Calculated properties

* the gas-phase reaction HF + cyclo[OSiH2OSiH2OSiH2] → HOSiH2OSiH2OSiH2F, second reactant: a molecular model of a siloxane ring of three Si; surface modeled: silica: ωB97X-D3(BJ) reaction entropy change ΔS at 298 K and a pressure of 1 bar -98.3 J/(mol K), zero-point energy difference (products minus reactants) 8.0 kJ mol⁻¹
* the gas-phase silylation Ir(CH2CHCH2)(CO)3 + Si2H6 → Ir(SiH3)(CO)3 + SiH3CH2CHCH2: ωB97X-D3(BJ) reaction entropy change ΔS at 298 K and a pressure of 1 bar 46.6 J/(mol K), zero-point energy difference (products minus reactants) -0.8 kJ mol⁻¹